{"compound": "cubic perovskite TlMnF3", "system": "-1% [001] uniaxial strain", "method": "MACE-MPA-0 (machine-learned potential)", "atomic volume [Å³/atom]": 16.1}